Computed values

Calculations on Sn3Ge2Si7 (space group Cm, monoclinic) with hybrid DFT (HSE06) yield an average volume per atom of 23.7 Å³ per atom.

With PET-OMat-S (machine-learned potential), we obtain for D03 Cu3Al (uniaxial strain ε = +0.75% along [111]) an average volume per atom of 12.4 Å³ per atom.